Simulation summary

RbLaO2(10-14) (R-3m) on top of ZnO(11-20) (P6_3mc)
functional: r²SCAN+rVV10
work of separation per unit area: 1.55 J/m^2
shortest interfacial contact distance: 1.99 Å
interface dipole: -3.23 eV

Fm-3m CaO(100) on Fm-3m YN(100)
functional: r²SCAN+rVV10
work of separation per unit area: 2.21 J/m^2
shortest interfacial contact distance: 2.41 Å
interface dipole: -1.15 eV

AgScO2(0001) (R-3m) on top of BaMgF4(010) (Cmc2_1)
functional: r²SCAN+rVV10
work of separation per unit area: 0.894 J/m^2
shortest interfacial contact distance: 2.36 Å
interface dipole: -1.08 eV

MoSe2(0001) (P6_3/mmc) on top of CsPbCl3(100) (Pm-3m)
functional: r²SCAN+rVV10
work of separation per unit area: 0.288 J/m^2
shortest interfacial contact distance: 3.46 Å
interface dipole: -0.0778 eV